DFT results

Calculations on a pair of neutral Mg and Ir atoms in vacuum (best candidate found for the electronic ground state) with scalar-relativistic r2SCAN yield a splitting between the two lowest-energy electron configurations found (R = 0.3 Å) of 0.69 eV, a splitting between the two lowest-energy electron configurations found (R = 0.35 Å) of 0.72 eV, a splitting between the two lowest-energy electron configurations found (R = 0.4 Å) of 0.26 eV, a splitting between the two lowest-energy electron configurations found (R = 0.6 Å) of 0.41 eV, a splitting between the two lowest-energy electron configurations found (R = 0.7 Å) of 0.29 eV and a splitting between the two lowest-energy electron configurations found (R = 0.8 Å) of 0.06 eV.

With scalar-relativistic r2SCAN, we obtain for a pair of neutral Cu and As atoms in vacuum (best candidate found for the electronic ground state) a splitting between the two lowest-energy electron configurations found (R = 1.1 Å) of 0.17 eV, a splitting between the two lowest-energy electron configurations found (R = 1.2 Å) of 0.39 eV and a splitting between the two lowest-energy electron configurations found (R = 1.3 Å) of 0.81 eV.

Calculations on an isolated pair of neutral K and Mn atoms (lowest electronic state found) with scalar-relativistic r2SCAN yield a splitting between the two lowest-energy electron configurations found (R = 1.5 Å) of 0.20 eV, a splitting between the two lowest-energy electron configurations found (R = 1.6 Å) of 0.13 eV, a splitting between the two lowest-energy electron configurations found (R = 1.8 Å) of 0.44 eV, a splitting between the two lowest-energy electron configurations found (R = 2 Å) of 0.55 eV, a splitting between the two lowest-energy electron configurations found (R = 2.2 Å) of 0.46 eV and a splitting between the two lowest-energy electron configurations found (R = 2.4 Å) of 0.37 eV.

With scalar-relativistic r2SCAN, we obtain for an isolated pair of neutral Nb and Mo atoms (lowest electronic state found) a splitting between the two lowest-energy electron configurations found (R = 0.3 Å) of 0.73 eV, a splitting between the two lowest-energy electron configurations found (R = 0.4 Å) of 0.75 eV, a splitting between the two lowest-energy electron configurations found (R = 0.45 Å) of 0.04 eV, a splitting between the two lowest-energy electron configurations found (R = 0.5 Å) of 0.63 eV, a splitting between the two lowest-energy electron configurations found (R = 0.6 Å) of 0.54 eV and a splitting between the two lowest-energy electron configurations found (R = 0.7 Å) of 0.49 eV.

With scalar-relativistic r2SCAN, we obtain for the isolated neutral K–K diatomic system (best candidate found for the electronic ground state) a splitting between the two lowest-energy electron configurations found (R = 0.2 Å) of 0.03 eV, a splitting between the two lowest-energy electron configurations found (R = 0.25 Å) of 0.21 eV, a splitting between the two lowest-energy electron configurations found (R = 0.3 Å) of 0.35 eV, a splitting between the two lowest-energy electron configurations found (R = 0.35 Å) of 0.75 eV, a splitting between the two lowest-energy electron configurations found (R = 0.5 Å) of 0.61 eV and a splitting between the two lowest-energy electron configurations found (R = 0.6 Å) of 0.97 eV.

With scalar-relativistic r2SCAN, we obtain for a pair of neutral Cu and Nb atoms in vacuum (best candidate found for the electronic ground state) a splitting between the two lowest-energy electron configurations found (R = 0.3 Å) of 0.79 eV, a splitting between the two lowest-energy electron configurations found (R = 0.35 Å) of 0.49 eV, a splitting between the two lowest-energy electron configurations found (R = 0.4 Å) of 0.03 eV, a splitting between the two lowest-energy electron configurations found (R = 0.45 Å) of 0.96 eV, a splitting between the two lowest-energy electron configurations found (R = 0.6 Å) of 0.73 eV and a splitting between the two lowest-energy electron configurations found (R = 1.1 Å) of 0.98 eV.

Calculations on a pair of neutral Ti and V atoms in vacuum (best candidate found for the electronic ground state) with scalar-relativistic r2SCAN yield a splitting between the two lowest-energy electron configurations found (R = 1.2 Å) of 0.78 eV, a splitting between the two lowest-energy electron configurations found (R = 1.3 Å) of 0.16 eV, a splitting between the two lowest-energy electron configurations found (R = 1.4 Å) of 0.31 eV, a splitting between the two lowest-energy electron configurations found (R = 1.5 Å) of 0.50 eV, a splitting between the two lowest-energy electron configurations found (R = 1.6 Å) of 0.55 eV and a splitting between the two lowest-energy electron configurations found (R = 1.8 Å) of 0.49 eV.

With scalar-relativistic r2SCAN, we obtain for a pair of neutral Ru and Pd atoms in vacuum (best candidate found for the electronic ground state) a splitting between the two lowest-energy electron configurations found (R = 0.35 Å) of 0.49 eV, a splitting between the two lowest-energy electron configurations found (R = 0.45 Å) of 0.39 eV, a splitting between the two lowest-energy electron configurations found (R = 0.5 Å) of 0.66 eV, a splitting between the two lowest-energy electron configurations found (R = 0.6 Å) of 0.24 eV, a splitting between the two lowest-energy electron configurations found (R = 0.7 Å) of 0.71 eV and a splitting between the two lowest-energy electron configurations found (R = 0.8 Å) of 0.62 eV.

With scalar-relativistic r2SCAN, we obtain for a pair of neutral Mo and Sn atoms in vacuum (best candidate found for the electronic ground state) a splitting between the two lowest-energy electron configurations found (R = 2.2 Å) of 0.46 eV and a splitting between the two lowest-energy electron configurations found (R = 2.4 Å) of 0.06 eV.

Calculations on a pair of neutral H and Cd atoms in vacuum (best candidate found for the electronic ground state) with scalar-relativistic r2SCAN yield a splitting between the two lowest-energy electron configurations found (R = 0.05 Å) of 0.10 eV, a splitting between the two lowest-energy electron configurations found (R = 0.07 Å) of 0.11 eV, a splitting between the two lowest-energy electron configurations found (R = 0.1 Å) of 0.16 eV, a splitting between the two lowest-energy electron configurations found (R = 0.125 Å) of 0.19 eV, a splitting between the two lowest-energy electron configurations found (R = 0.15 Å) of 0.20 eV and a splitting between the two lowest-energy electron configurations found (R = 0.2 Å) of 0.21 eV.

With scalar-relativistic r2SCAN, we obtain for a pair of neutral P and Nb atoms in vacuum (best candidate found for the electronic ground state) a splitting between the two lowest-energy electron configurations found (R = 0.2 Å) of 0.06 eV, a splitting between the two lowest-energy electron configurations found (R = 0.25 Å) of 0.04 eV, a splitting between the two lowest-energy electron configurations found (R = 0.3 Å) of 0.09 eV, a splitting between the two lowest-energy electron configurations found (R = 0.35 Å) of 0.03 eV, a splitting between the two lowest-energy electron configurations found (R = 0.4 Å) of 0.02 eV and a splitting between the two lowest-energy electron configurations found (R = 1 Å) of 0.12 eV.

With scalar-relativistic r2SCAN, we obtain for a pair of neutral Si and Sc atoms in vacuum (best candidate found for the electronic ground state) a splitting between the two lowest-energy electron configurations found (R = 0.35 Å) of 0.52 eV, a splitting between the two lowest-energy electron configurations found (R = 0.8 Å) of 0.53 eV, a splitting between the two lowest-energy electron configurations found (R = 0.9 Å) of 0.18 eV, a splitting between the two lowest-energy electron configurations found (R = 1 Å) of 0.84 eV, a splitting between the two lowest-energy electron configurations found (R = 1.1 Å) of 0.06 eV and a splitting between the two lowest-energy electron configurations found (R = 1.2 Å) of 0.41 eV.

With scalar-relativistic r2SCAN, we obtain for a pair of neutral Ni and I atoms in vacuum (best candidate found for the electronic ground state) a splitting between the two lowest-energy electron configurations found (R = 0.35 Å) of 0.55 eV, a splitting between the two lowest-energy electron configurations found (R = 0.45 Å) of 0.97 eV, a splitting between the two lowest-energy electron configurations found (R = 0.5 Å) of 0.10 eV, a splitting between the two lowest-energy electron configurations found (R = 1.2 Å) of 0.68 eV, a splitting between the two lowest-energy electron configurations found (R = 1.3 Å) of 0.57 eV and a splitting between the two lowest-energy electron configurations found (R = 1.6 Å) of 0.67 eV.

Calculations on a pair of neutral Co and Nb atoms in vacuum (best candidate found for the electronic ground state) with scalar-relativistic r2SCAN yield a splitting between the two lowest-energy electron configurations found (R = 1.8 Å) of 0.09 eV and a splitting between the two lowest-energy electron configurations found (R = 2 Å) of 0.34 eV.

Calculations on a pair of neutral Nb and Os atoms in vacuum (best candidate found for the electronic ground state) with scalar-relativistic r2SCAN yield a splitting between the two lowest-energy electron configurations found (R = 0.4 Å) of 0.09 eV, a splitting between the two lowest-energy electron configurations found (R = 0.5 Å) of 0.15 eV, a splitting between the two lowest-energy electron configurations found (R = 0.7 Å) of 0.69 eV, a splitting between the two lowest-energy electron configurations found (R = 0.8 Å) of 0.10 eV, a splitting between the two lowest-energy electron configurations found (R = 0.9 Å) of 0.36 eV and a splitting between the two lowest-energy electron configurations found (R = 1 Å) of 0.28 eV.

With scalar-relativistic r2SCAN, we obtain for a pair of neutral Zr and Tc atoms in vacuum (best candidate found for the electronic ground state) a splitting between the two lowest-energy electron configurations found (R = 1.8 Å) of 0.45 eV and a splitting between the two lowest-energy electron configurations found (R = 2 Å) of 0.60 eV.

With scalar-relativistic r2SCAN, we obtain for an isolated pair of neutral Cs and Lu atoms (lowest electronic state found) a splitting between the two lowest-energy electron configurations found (R = 1.4 Å) of 0.15 eV, a splitting between the two lowest-energy electron configurations found (R = 1.5 Å) of 0.36 eV, a splitting between the two lowest-energy electron configurations found (R = 1.6 Å) of 0.13 eV, a splitting between the two lowest-energy electron configurations found (R = 1.8 Å) of 0.01 eV, a splitting between the two lowest-energy electron configurations found (R = 2 Å) of 0.18 eV and a splitting between the two lowest-energy electron configurations found (R = 2.2 Å) of 0.38 eV.

With scalar-relativistic r2SCAN, we obtain for a pair of neutral Sr and W atoms in vacuum (best candidate found for the electronic ground state) a splitting between the two lowest-energy electron configurations found (R = 2.6 Å) of 0.31 eV and a splitting between the two lowest-energy electron configurations found (R = 2.8 Å) of 0.67 eV.

Calculations on a pair of neutral Ag and La atoms in vacuum (best candidate found for the electronic ground state) with scalar-relativistic r2SCAN yield a splitting between the two lowest-energy electron configurations found (R = 0.9 Å) of 0.03 eV, a splitting between the two lowest-energy electron configurations found (R = 1 Å) of 0.49 eV, a splitting between the two lowest-energy electron configurations found (R = 1.1 Å) of 0.94 eV, a splitting between the two lowest-energy electron configurations found (R = 1.2 Å) of 0.95 eV, a splitting between the two lowest-energy electron configurations found (R = 1.3 Å) of 0.94 eV and a splitting between the two lowest-energy electron configurations found (R = 1.4 Å) of 0.85 eV.

With scalar-relativistic r2SCAN, we obtain for a pair of neutral Be and Mn atoms in vacuum (best candidate found for the electronic ground state) a splitting between the two lowest-energy electron configurations found (R = 1.5 Å) of 0.85 eV, a splitting between the two lowest-energy electron configurations found (R = 1.6 Å) of 0.60 eV, a splitting between the two lowest-energy electron configurations found (R = 1.8 Å) of 0.07 eV, a splitting between the two lowest-energy electron configurations found (R = 2 Å) of 0.50 eV and a splitting between the two lowest-energy electron configurations found (R = 2.2 Å) of 0.34 eV.

With scalar-relativistic r2SCAN, we obtain for a pair of neutral Ti and Mn atoms in vacuum (best candidate found for the electronic ground state) a splitting between the two lowest-energy electron configurations found (R = 1.4 Å) of 0.73 eV, a splitting between the two lowest-energy electron configurations found (R = 1.5 Å) of 0.04 eV, a splitting between the two lowest-energy electron configurations found (R = 1.6 Å) of 0.57 eV and a splitting between the two lowest-energy electron configurations found (R = 1.8 Å) of 0.61 eV.

With scalar-relativistic r2SCAN, we obtain for a pair of neutral Ca and Sc atoms in vacuum (best candidate found for the electronic ground state) a splitting between the two lowest-energy electron configurations found (R = 1.1 Å) of 0.49 eV, a splitting between the two lowest-energy electron configurations found (R = 1.2 Å) of 0.49 eV, a splitting between the two lowest-energy electron configurations found (R = 1.3 Å) of 0.50 eV, a splitting between the two lowest-energy electron configurations found (R = 1.4 Å) of 0.52 eV, a splitting between the two lowest-energy electron configurations found (R = 1.5 Å) of 0.55 eV and a splitting between the two lowest-energy electron configurations found (R = 1.6 Å) of 0.46 eV.

With scalar-relativistic r2SCAN, we obtain for a pair of neutral N and Se atoms in vacuum (best candidate found for the electronic ground state) a splitting between the two lowest-energy electron configurations found (R = 0.5 Å) of 0.62 eV, a splitting between the two lowest-energy electron configurations found (R = 0.6 Å) of 0.38 eV and a splitting between the two lowest-energy electron configurations found (R = 0.8 Å) of 0.84 eV.

With scalar-relativistic r2SCAN, we obtain for a pair of neutral Br and I atoms in vacuum (best candidate found for the electronic ground state) a splitting between the two lowest-energy electron configurations found (R = 0.35 Å) of 0.26 eV, a splitting between the two lowest-energy electron configurations found (R = 0.4 Å) of 0.64 eV, a splitting between the two lowest-energy electron configurations found (R = 0.45 Å) of 0.29 eV, a splitting between the two lowest-energy electron configurations found (R = 0.5 Å) of 0.23 eV and a splitting between the two lowest-energy electron configurations found (R = 0.7 Å) of 0.36 eV.